Simulation summary

We ran WC on Co2Cu (space group I4/mmm) and found that its density of states within about 0.2 eV of the Fermi level is 0.958 states/eV per atom, its mean Fermi velocity is 3.370 10⁵ m/s, its spin polarisation near the Fermi level is -66.60 % and its largest spin moment on one atom is 1.606 μB.
When L12 Fe3Ni (space group Pm-3m) (-2.4% biaxial strain in the (111) plane) is calculated with DFT-PBE, the density of states within about 0.2 eV of the Fermi level is 1.431 states/eV per atom, the spin polarisation near the Fermi level is 27.66 % and the largest spin moment on one atom is 1.666 μB.